DFT results

| Compound | Space group | System | expt. | Method | Remark | Highest phonon wavenumber at q = 0 (without LO–TO splitting) [1/cm] |
|---|---|---|---|---|---|---|
| lithium copper selenide (LiCuSe) | P6₃/mmc | - | - | LDA | doubtful: it relaxed to a cell whose proportions differ from the given one's by over 8%; without LO-TO splitting | 389 |
| HgV2O6 | Amm2 | - | - | GGA-PBEsol | without LO-TO splitting | 1054 |
| sodium cadmium silicide (NaCdSi) | P4/nmm | - | - | MACE-MPA-0 (machine-learned potential) | without LO-TO splitting | 204 |
| C8H8BrNO2 | P21 | at 4 GPa | - | rVV10 | doubtful: the cell isn't fully relaxed; without LO-TO splitting | 3502 |
| intermetallic SrLi₂Cu | Cmcm | - | - | GGA-PBEsol | without LO-TO splitting | 334 |
| molybdenum tungsten oxide (MoWO₆) | P4mm | - | - | vdW-DF | without LO-TO splitting | 972 |
| HfNb2CrC4 | C2/m | - | - | MACE-MPA-0 (machine-learned potential) | without LO-TO splitting | 676 |
| sodium tantalum bismuth oxide (Na₂TaBiO₆) | R3 | - | - | MACE-MPA-0 (machine-learned potential) | without LO-TO splitting | 773 |
| intermetallic CaCoIn₂ | Cmcm | - | - | SevenNet-l3i5 (machine-learned potential) | without LO-TO splitting | 178 |
| YScSn6 | P4/mmm | - | - | PET-MAD-S 1.6 (machine-learned potential) | without LO-TO splitting | 153 |
| Zr2MnIr2NiAl2 | P-4m2 | - | - | PET-OMat-S (machine-learned potential) | without LO-TO splitting | 321 |
| intermetallic Pd₂Cu₃Au₃ | P2/m | - | - | EAM (force field) | without LO-TO splitting | 208 |
| lanthanum silver aluminum silicide (La₂Ag₄Al₃Si) | P4̄m2 | - | - | PET-OMat-S (machine-learned potential) | without LO-TO splitting | 279 |
| As₄In₅N | I4/mmm | - | - | GFN1-xTB (tight binding) | without LO-TO splitting | 437 |
| Pb₂SSnTe₂ | I4/mmm | - | - | SevenNet-0 (machine-learned potential) | without LO-TO splitting | 203 |
| lead tungsten oxide (PbWO₄) | I4₁/amd | - | PbWO4 (scheelite, I41/a): highest zone-centre phonon = 905 cm⁻¹ (Ag W-O stretch, Raman) | vdW-DF2 | without LO-TO splitting | 883 |